{"compound": "a-HfO₂ (6.7 OH/nm²)", "system": "reaction [C4H9S]* + ZrCp(NMe2)3 → NMe2* + [C4H9S]Zr(C5H5)(NMe2)2 (ZrCp(NMe2)3 = (cyclopentadienyl)tris(dimethylamido)zirconium) at a full inhibitor layer of butanethiol (bound by BuSH + OH* → C4H9S* + H2O; 3.3 per nm²), less one molecule per cell,, A = 1.19 nm² per cell", "method": "HSE06-D3(BJ)//r2SCAN+rVV10", "remark": "not checked against measurements; in the adsorbed product the ligand only bridges to the surface; one patch of a glass that a learned potential made", "reaction energy (from the separated reactants to the adsorbed products) [eV]": -0.50}
{"compound": "bare copper(111)", "system": "bis(1-dimethylamino-2-propoxo)copper adsorbed, A = 1.48 nm² per cell", "method": "transition-state theory on r2SCAN+rVV10", "remark": "a lower, reacted state exists", "Arrhenius activation energy of molecular desorption (250 °C) [eV]": 2.62, "log10 of the prefactor of molecular desorption in s⁻¹ (250 °C)": 18.5, "log10 of the rate constant of molecular desorption in s⁻¹ (150 °C)": -12.7, "log10 of the rate constant of molecular desorption in s⁻¹ (250 °C)": -6.7, "log10 of the rate constant of molecular desorption in s⁻¹ (350 °C)": -2.7, "log10 of the rate constant of molecular desorption in s⁻¹ (450 °C)": 0.2}
{"compound": "bare ruthenium(0001)", "system": "reaction [C4H9S]* + TiI4 → I* + [C4H9S]TiI3 at a full inhibitor layer of butanethiol (bound by BuSH → C4H9S* + ½ H2; 5.7 per nm²), A = 1.57 nm² per cell", "method": "optB88-vdW//r2SCAN+rVV10", "remark": "not checked against measurements", "reaction energy (from the separated reactants to the adsorbed products) [eV]": 0.39, "reaction energy (from the separated reactants to the separated products) [eV]": 0.86}
{"compound": "wurtzite CoO(0001) with 5.7 bridging OH per nm² (a model of native cobalt oxide)", "system": "reaction C2H5O* → C2H4O + H* at a full inhibitor layer of ethanol (bound by EtOH + OH* → C2H5O* + H2O; 5.7 per nm²), A = 1.40 nm² per cell", "method": "transition-state theory on optB88-vdW//r2SCAN+rVV10", "remark": "r2SCAN+rVV10 missed its lab check on layers' densities and losses; an unconfirmed saddle; the loss may only thin the layer; the saddle may be that of another motion; this method nearly closes the oxide's gap; with estimated vibrations", "log10 of the net rate per site in s⁻¹, ignoring competing reactions (150 °C)": -1.0, "log10 of the net rate per site in s⁻¹, ignoring competing reactions (250 °C)": 2.5, "log10 of the net rate per site in s⁻¹, ignoring competing reactions (350 °C)": 4.6, "log10 of the net rate per site in s⁻¹, ignoring competing reactions (450 °C)": 5.9}
{"compound": "bare rhodium(111)", "system": "tricarbonyl(trimethylenemethane)ruthenium adsorbed, A = 0.99 nm² per cell", "method": "transition-state theory on optB88-vdW//r2SCAN+rVV10", "remark": "not checked against measurements; its electronic state is in doubt; r2SCAN+rVV10's magnetism here may be an artefact", "Arrhenius activation energy of molecular desorption (250 °C) [eV]": 2.72, "log10 of the rate constant of molecular desorption in s⁻¹ (150 °C)": -13.1, "log10 of the rate constant of molecular desorption in s⁻¹ (250 °C)": -6.9, "log10 of the rate constant of molecular desorption in s⁻¹ (350 °C)": -2.7, "log10 of the rate constant of molecular desorption in s⁻¹ (450 °C)": 0.3}
{"compound": "O-terminated TiN(111) with 1 ML O on the sites of the next N layer and H on 1/3 of the O atoms", "system": "reaction Mo(PhEt)2 → Mo(PhEt)* + PhEt (Mo(PhEt)2 = bis(ethylbenzene)molybdenum), 1.62 nm² supercell, gas pressure 10 Pa", "method": "transition-state theory on optB88-vdW//r2SCAN+rVV10", "remark": "r2SCAN+rVV10 missed its lab check on sticking probabilities; from a constrained structure, not a true saddle; its electronic state is in doubt; with estimated vibrations", "log10 of the net rate per site in s⁻¹, ignoring competing reactions (150 °C)": -20.7, "log10 of the net rate per site in s⁻¹, ignoring competing reactions (250 °C)": -15.3, "log10 of the net rate per site in s⁻¹, ignoring competing reactions (350 °C)": -13.0, "log10 of the net rate per site in s⁻¹, ignoring competing reactions (450 °C)": -11.3}
{"compound": "a-SiO₂ (4.1 OH/nm²)", "system": "reaction O-[C3H9Si]* + SiH2I2 → O-SiH2I* + [C3H9Si]I at a full inhibitor layer of (dimethylamino)trimethylsilane (bound by SiMe3(NMe2) + H* → SiC3H9* + C2H7N; 2.8 per nm²), less one molecule per cell,, 1.45 nm² supercell, gas pressure 10 Pa", "method": "transition-state theory on r2SCAN+rVV10", "remark": "not checked against measurements; one patch of a glass that a learned potential made; the slab has a lower form; with estimated vibrations", "log10 of the prefactor of the reaction from the adsorbed state in s⁻¹ (400 °C)": 12.0, "log10 of the rate constant of the reaction from the adsorbed state in s⁻¹ (400 °C)": -5.2}
{"compound": "CoSi₂(111) terminating in a Si-Co-Si sandwich layer, without adsorbates", "system": "reaction Ru(tmm)(CO)3 → Ru(tmm)(CO)2* + CO* (Ru(tmm)(CO)3 = tricarbonyl(trimethylenemethane)ruthenium) at a full inhibitor layer of (dimethylamino)trimethylsilane (bound by SiMe3(NMe2) → SiC5H14N* + H*; 2.7 per nm²), A = 1.10 nm² per cell", "method": "rev-vdW-DF2//r2SCAN+rVV10", "remark": "not checked against measurements; a spectator ligand has slipped on or left its metal", "reaction energy (from the separated reactants to the adsorbed products) [eV]": 1.84}
{"compound": "OH-terminated disordered RuO₂ layer on Ru(0001) at 3.8 OH/nm², modelling native ruthenium oxide", "system": "reaction Ru(tmm)(CO)3 → Ru(tmm)(CO)2* + CO (Ru(tmm)(CO)3 = tricarbonyl(trimethylenemethane)ruthenium) at a full inhibitor layer of acetylacetone (enol) (bound by Hacac + OH* → C5H7O2* + H2O; 2.5 per nm²), 1.57 nm² supercell, gas pressure 10 Pa", "method": "transition-state theory on rev-vdW-DF2//r2SCAN+rVV10", "remark": "not checked against measurements; from a constrained structure, not a true saddle; its electronic state is in doubt; one patch of a glass that a learned potential made; the constraint may raise the top; the true top may be higher; with estimated vibrations", "log10 of the net rate per site in s⁻¹, ignoring competing reactions (150 °C)": -13.1, "log10 of the net rate per site in s⁻¹, ignoring competing reactions (250 °C)": -10.8, "log10 of the net rate per site in s⁻¹, ignoring competing reactions (350 °C)": -9.2}
{"compound": "bare cobalt(0001)", "system": "reaction MoCl5 → MoCl4* + Cl* at a full inhibitor layer of butanethiol (bound by BuSH → C4H9S* + ½ H2; 6.1 per nm²), 1.47 nm² supercell, gas pressure 10 Pa", "method": "transition-state theory on r2SCAN+rVV10", "remark": "not checked against measurements; a surface atom is drawn up, over an unknown barrier; from a constrained structure, not a true saddle; the adsorbed precursor is ionized, so this holds only at about one per cell; the final products' energy is unknown; with estimated vibrations", "log10 of the net rate per site in s⁻¹, ignoring competing reactions (250 °C)": -15.0, "log10 of the net rate per site in s⁻¹, ignoring competing reactions (400 °C)": -11.9, "log10 of the net rate per site in s⁻¹, ignoring competing reactions (550 °C)": -9.8}
{"compound": "bare tungsten(110)", "system": "reaction Hf(OiPr)4 → C12H27HfO4* + H* (by C-H scission; Hf(OiPr)4 = tetraisopropoxohafnium) at a full inhibitor layer of butanethiol (bound by BuSH → C4H9S* + ½ H2; 6.1 per nm²), less one molecule per cell,, 1.48 nm² supercell, gas pressure 10 Pa", "method": "transition-state theory on rev-vdW-DF2//r2SCAN+rVV10", "remark": "not checked against measurements; the reference layer relaxed to a lower form; with estimated vibrations", "Arrhenius activation energy of the reaction from the adsorbed state (250 °C) [eV]": 1.42, "log10 of the rate constant of the reaction from the adsorbed state in s⁻¹ (250 °C)": -4.1, "log10 of the reverse rate constant in s⁻¹ (250 °C)": 9.3, "log10 of the reaction probability per collision (250 °C)": -18.8}
{"compound": "a-TiO₂ (4.1 OH/nm²)", "system": "reaction O-H* + Ru(EtCp)(NC4H4) → O-Ru(EtCp)* + pyrrole (Ru(EtCp)(NC4H4) = (ethylcyclopentadienyl)(pyrrolyl)ruthenium), 1.46 nm² supercell, gas pressure 10 Pa", "method": "transition-state theory on optB88-vdW//r2SCAN+rVV10", "remark": "r2SCAN+rVV10 missed its lab check on sticking probabilities; one patch of a glass that a learned potential made", "log10 of the net rate per site in s⁻¹, ignoring competing reactions (150 °C)": 2.9}